When monoclinic PbO2 [C2/m] (+2% [010] uniaxial strain) is calculated with HSE06 hybrid DFT (remark: doubtful), the calculated lowest direct band-gap energy E_dir is 0.968 eV.

When orthorhombic Pd2W [Immm] ((001) plane strained biaxially by +2%) is calculated with HSE06 hybrid DFT, the calculated band gap is 0.00 eV.

We ran r2SCAN meta-GGA on orthorhombic BAl2PAs2 [Immm] and found that its lowest q = 0 optical phonon frequency ν_opt (minus sign if imaginary) is -493.4 1/cm.

When tetragonal AgZn2BaSi [I4mm] is calculated with DFT (PBEsol), the lowest q = 0 optical phonon frequency ν_opt (minus sign if imaginary) is 80.77 1/cm, the phonon-limited basal-plane resistivity at room temperature is 24.70 μΩ cm, the phonon resistivity ρph parallel to c at room temperature is 23.75 μΩ cm, the dimensionless electron–phonon coupling λel-ph is 0.517 and the mean free path le of conduction electrons at room temperature is 6.437 nm.